We ran TM on tetragonal Al₄PAs₂Sb (I4̄) and found that its calculated band gap E_g is 1.06 eV.
We ran HSE06 on InGaSbAs (Cc) and found that its calculated band gap E_g is 0.51 eV.